DFT results

rev-vdW-DF2 gives SbMe3 adsorbed on bare Cu(111) (molecular adsorption, coverage 1.14 nm⁻²) a minimum Sb-Cu distance between adsorbate Sb and surface Cu of 2.73 Å.